crystal & space group & functional & remark & net moment [μB/atom] \\
\hline
TiBeGe & P6$_3$/mmc & DFT (PBEsol) & - & 0.00 \\
LiTb$_2$Ni$_6$Al$_7$Si$_2$ & Cmmm & r2SCAN meta-GGA & 4f moments left out & 0.00 \\
Cu$_2$Si$_2$As$_3$P & P2$_1$/m & r2SCAN meta-GGA & - & 0.00 \\
AlSiS3 & R-3 & HSE06+D3 & - & 0.00 \\
CaPtRh$_2$O$_6$ & Cmmm & r2SCAN meta-GGA & - & 0.16 \\
β-indium monoselenide & P6$_3$/mmc & r2SCAN+rVV10 & - & 0.00 \\
LaCoGe & P$\bar{6}$2m & r2SCAN meta-GGA & the magnetic order is undecided & 0.00 \\
Na5Sn2Bi & P4/mmm & r2SCAN+rVV10 & - & 0.00 \\
Gd$_3$ScO & Pm$\bar{3}$m & r2SCAN meta-GGA & - & 0.00 \\
KTaSb$_2$O$_6$ & P$\bar{3}$m1 & r2SCAN meta-GGA & - & 0.00 \\
Tm$_5$Pb$_3$Ge & C2/m & r2SCAN meta-GGA & 4f moments left out & 0.00 \\
V4S7 & P-3 & r2SCAN meta-GGA & the magnetic order is undecided & 0.55 \\